## Cs3OsO4 (space group I4/mmm, tetragonal)
r2SCAN results
remark: doubtful: the cell's symmetry or starting geometry may have kept it from a lower structure
density of states within about 0.4 eV of the Fermi energy: 0.352 states/eV per atom

## SrAg2GaSi (space group I4mm, tetragonal)
vdW-DF2 results
density of states within about 0.2 eV of the Fermi energy: 0.368 states/eV per atom

## CaFe2SiP (space group I4mm, tetragonal), (100) face, 3.9 Å film
PET-OMat-S (machine-learned potential) results
surface energy σ: 1.58 J m-2

## Mn2Ga3 (space group P4/m, tetragonal), (100) face, 9.0 Å film
HISS results
work function Φ: 4.36 eV

## SrAu3Sn3 (space group Pmmn, orthorhombic), point defect V_Au× (7-fold site), 28-atom cell
HSE06 results
density of states within about 0.4 eV of the Fermi energy: 0.295 states/eV per atom

## diplatinum silicide (space group P31m, trigonal), point defect Cr_Si (site 1 of 2), 1 in 9
HSEsol results
density of states within about 0.4 eV of the Fermi energy: 0.205 states/eV per atom
spin polarisation in the vicinity of the Fermi level: 10.76 %
total spin magnetic moment of the cell: 3.141 μB
largest atomic spin magnetic moment: 3.045 μB

## Sr4SbBr5 (space group C2/m, monoclinic), (010) face, 4.6 Å film
PBEsol results
CBM depth below vacuum: 2.55 eV

## Sr3Lu4O9 (space group R3, rhombohedral), point defect Ti_Lu (site 3 of 4), 1 in 8
r2SCAN results
total spin magnetic moment of the cell: 1 μB
largest atomic spin magnetic moment: 0.725 μB

## lanthanum aluminum germanide (space group P6_3/mmc, hexagonal), point defect Zr_La (site 1 of 2), 1 in 12
vdW-DF3-opt2 results
density of states within about 0.4 eV of the Fermi energy: 0.422 states/eV per atom

## Mo3Te2Se4 (space group Cm, monoclinic)
r2SCAN+D3(BJ) results
hole eff. mass (directional harmonic avg.): 1.045 m₀

## MoRu3Ni2 (space group Amm2), (010) surface, 4.0 Å film
PET-OMat-S (machine-learned potential) results
surface energy σ: 2.64 J m-2

## Ti3Nb2Al2C3 (space group R3m, rhombohedral), point defect Zr_Nb (site 2 of 2), 16.7% Zr
PBEsol results
density of states within about 0.4 eV of the Fermi energy: 0.353 states/eV per atom

## Ti2SbTe2 (space group R-3m, rhombohedral), point defect V_Te×, 35-atom cell
r2SCAN+D3(BJ)+SOC results
density of states within about 0.4 eV of the Fermi energy: 0.812 states/eV per atom

## Pb3Zn2S5 (space group C2/m), (010) surface, 8.2 Å film
r2SCAN+rVV10 results
computed band-gap energy: 1.84 eV

## HfTaSi (space group P4/nmm, tetragonal), (100) face, 5.7 Å film
PBEsol results
density of states within about 0.2 eV of the Fermi energy: 1.054 states/eV per atom

## CaAg4P2 (space group P4_2/mnm, tetragonal), (001) face, 4.1 Å film
v2-sregTM results
VBM depth below vacuum: 4.60 eV

## Mg2Pt4AlSi3 (space group P-4m2), neutral Al vacancy, 40-atom cell, from the pure elements
SCAN+rVV10 results
remark: doubtful: it includes the strain energy of another functional's geometry
formation energy: 2.05 eV

## KNaGe2As2 (space group P3m1)
HSE06 results
formation energy from the elements: -0.33 eV/atom

## HfPdIn (space group P-62m), (10-10) surface, 19.7 Å film
HSE06 results
computed band-gap energy: 0.00 eV

## nickel germanide (space group P6/mmm, hexagonal), (10-10) face, 10.0 Å film
LDA results
density of states within about 0.2 eV of the Fermi energy: 0.684 states/eV per atom

## Ti4WCo3 (space group P4/mmm, tetragonal), (110) face, 10.7 Å film
HSE06 results
computed band-gap energy: 0.00 eV

## Na3Ca2TaO6 (space group Fddd, orthorhombic), point defect V_Ca×, 24-atom cell, from the pure elements
HSE06 results
remark: doubtful: it includes the strain energy of another functional's geometry
formation energy: 9.24 eV

## La4AlInO (space group I4mm, tetragonal)
vdW-DF-cx results
remark: doubtful: it includes the strain energy of another functional's geometry
formation energy from the elements: -1.05 eV/atom

## CaPtPdAl2 (space group P4/nmm, tetragonal), point defect V_Al× (5-fold site), 30-atom cell
r2SCAN results
mean outward relaxation of the nearest neighbours around the defect: -0.143 Å
maximum change in position of a host atom: 0.178 Å